DFT results

- Sn5S2Se2Te (R3m): HSE06 computed band gap 0.3 eV
- chalcopyrite CdGeP<sub>2</sub> (I-42d, #122), (001) plane strained biaxially by +3%: r2SCAN computed band gap 1.0 eV [measured: unstrained CdGeP2 (chalcopyrite, I-42d): band gap = 1.8 eV (298 K)]
- FePt<sub>5</sub> (P4/mmm, #123): r2SCAN+SOC computed band gap 0.0 eV
- CaHfN<sub>2</sub> (I4<sub>1</sub>/amd, #141): HSE06 computed band gap 1.1 eV
- CoAg (P4/nmm, #129): WC computed band gap 0.0 eV
- Ag2TiSe3 (Cmc21), on the lattice of Ag2SnSe3: PBEsol computed band gap 0.5 eV
- Zn3STe2 (C222), -0.75% biaxial strain in the (001) plane: PBEsol computed band gap 0.3 eV
- Ca<sub>2</sub>CdPBi (Cmc2<sub>1</sub>, #36): LC-ωPBE computed band gap 5.1 eV